Within DFT-PBEsol, Sr8Si3GeO16 in P1 is found to have an average volume per atom of 14.0 Å3/atom.
Mn6Fe2Co3Ge in Amm2 was studied in PET-OMat-S (machine-learned potential), where its average volume per atom equals 12.0 Å3/atom.
Within DFT (r2SCAN), Mg2Co4As3P in Amm2 (remark: doubtful) is found to have an average volume per atom of 14.4 Å3/atom.
InAl3PSb3 in Pm was studied in DFT-PBEsol, where its average volume per atom equals 28.1 Å3/atom.